Simulation summary

iridium(IV) oxide (IrO2) [Pa-3, No. 205], Cr_Ir defect, 1 out of 8 | r2SCAN meta-GGA (remark: doubtful: the cells may be in different spin or electronic states, so their differences needn't come from the stated change) | substitutional energy -3.81 eV
InPS4 [I-4, No. 82], Ge_P defect, 1 out of 5 | PET-OMAD-S (machine-learned potential) | substitutional energy 0.62 eV
Pb3GeSi3C5 [P3m1], Bi substituting for Pb (site 1 of 3), 1 in 9 | SevenNet-l3i5 (machine-learned potential) | substitutional energy -0.25 eV
SnPtS2Se2 [Pm], In substituting for Sn, 1 in 4 | optB88-vdW (remark: doubtful: it includes the strain energy of another functional's geometry) | substitutional energy 0.27 eV
Ti6CN5 [P-1, No. 2], O_N defect (site 1 of 3), 1 out of 10 | MACE-MPA-0 (machine-learned potential) | substitutional energy -1.71 eV
Heusler TiRu2Al [Fm-3m, No. 225], Li_Ru defect, 1 out of 16 | PET-OMAD-S (machine-learned potential) | substitutional energy 1.26 eV
NbSiC2 [P63mc, No. 186], Ga_Si defect, 1 out of 8 | RPBE (remark: doubtful: it includes the strain energy of another functional's geometry) | substitutional energy 0.68 eV
MgCo2S4 [Fd-3m], As substituting for S, 1 in 16 | DFT-LDA (remark: doubtful: it includes the strain energy of another functional's geometry) | substitutional energy 1.77 eV
PtNi3Al4 [C2/m, No. 12], Zn_Pt defect, 1 out of 4 | PET-MAD-S 1.6 (machine-learned potential) | substitutional energy 1.74 eV
ordered CdSe0.5Te0.5 [P3m1, No. 156], P_Te defect, 1 out of 9 | DFT-LDA | substitutional energy 1.33 eV
In2Ga5P5As2 [Cm, No. 8], Ge_As defect (site 2 of 2), 1 out of 6 | PET-OMAD-S+D3(BJ) (machine-learned potential) | substitutional energy 1.10 eV
Pt2Al3 [P-3m1], Ni substituting for Pt, 1 in 12 | DFT (PBE) | substitutional energy 1.15 eV
B2 YZn [Pm-3m], Cu substituting for Zn, 1 in 16 | MACE-MPA-0 (machine-learned potential) | substitutional energy 0.26 eV
NbWS2Se2 [P-6m2, No. 187], I_S defect, 1 out of 8 | r2SCAN meta-GGA (remark: doubtful: it includes the strain energy of another functional's geometry) | substitutional energy 1.84 eV
HfTaTe4 [P2/m, No. 10], I_Te defect (next to 2 Hf and 1 Ta), 1 out of 16 | r²SCAN+D3(BJ) | substitutional energy -0.28 eV
BeZn4SeTe4 [Cm, No. 8], Ga_Zn defect (site 4 of 4), 1 out of 12 | MACE-MPA-0 (machine-learned potential) | substitutional energy 0.65 eV
GeSiCSn [P3m1, No. 156], As_Sn defect, 1 out of 9 | PET-OMat-S (machine-learned potential) | substitutional energy 1.32 eV
zinc zirconate (ZnZrO3) [R3c, No. 161], Al_Zn defect, 1 out of 8 | DFT (PBEsol) (remark: doubtful) | substitutional energy -1.52 eV
Ge2Si [Pmn21, No. 31], Sb_Ge defect (next to 3 Ge and 1 Si), 1 out of 16 | DFT-LDA (remark: doubtful) | substitutional energy 0.88 eV
GeSb2Te4 [R3m], Au substituting for Ge, 1 in 4 | rev-vdW-DF2 | substitutional energy 0.49 eV
ordered Hg0.5Zn0.5Te [R3m, No. 160], In_Zn defect, 1 out of 7 | DFT-LDA (remark: doubtful) | substitutional energy 0.50 eV
Na2Mg2SbAs [Pmma], Ge substituting for Sb, 1 in 4 | DFT (PBE) (remark: doubtful: it includes the strain energy of another functional's geometry) | substitutional energy 1.42 eV
TaNbO5 [P21/m, No. 11], P_O defect (next to 1 Nb and 1 Ta), 1 out of 20 | DFT (PBEsol) (remark: doubtful: it includes the strain energy of another functional's geometry) | substitutional energy 6.44 eV
zinc-blende gallium monophosphide, As_P defect, 1 out of 16 | PBEsol+D3(BJ) (remark: doubtful: it includes the strain energy of another functional's geometry) | substitutional energy 0.21 eV